1. CNNb2Ru2 in Imma: r2SCAN+SOC (remark: doubtful) ΔE_mix vs. P4/nmm NbRuN and P4/nmm NbRuC 0.216 meV atom⁻¹